DFT results

## monoclinic platinum diarsenide [C2/c, monoclinic]
PBEsol results
average electron effective mass: 0.11 mₑ